orthorhombic SnGeO4 (Cmmm, orthorhombic) / r²SCAN+SOC / valence spin splitting: 0.00 meV / valence spin splitting coefficient α: 0.00 eV Å / conduction spin splitting: 0.00 meV / conduction spin splitting coefficient α: 0.00 eV Å
Sr6Te3Se2S (C2/m) / r²SCAN+SOC / valence spin splitting: 0.00 meV / valence spin splitting coefficient α: 0.00 eV Å / conduction spin splitting: 0.00 meV / conduction spin splitting coefficient α: 0.00 eV Å
orthorhombic Ca2InAlSe5 (Cmc21, orthorhombic) / r²SCAN+SOC / valence spin splitting: 11 meV / conduction spin splitting: 3 meV
orthorhombic YSi3N5 (P212121, orthorhombic) / r²SCAN+SOC / valence spin splitting: 0.00 meV / conduction spin splitting: 4 meV